Computed values

We ran optB88-vdW//rev-vdW-DF2 on the reaction Zr(N(CH3)2)(Cp)* → Zr(N(CH3)2)* + (Cp)* on Al-terminated D023-ZrAl3(110) (remark: the same calculation in rev-vdW-DF2 missed its lab check) and found that its activation barrier relative to the adsorbed reactant is 2.19 eV.